First-principles data

ωB97M-V/SMD//B3LYP-D4 gives the fifth intermediate in the aqueous cleavage of the Ge-N bond of GeF3-NHGe(OH)3 (a cluster model of the oxidised surface of a nitride of Ge) by HF2⁻ (3 further explicit waters, etchant at 1 mol/L, associative path; at this point: adduct) a Wiberg bond index of the Ge–N bond to the leaving group of 0.45, an IAO partial charge of the central Ge of 1.83 e, an IAO atomic charge on the departing N atom of -0.89 e and a Wiberg bond index of the newly formed Ge–O bond of 0.52.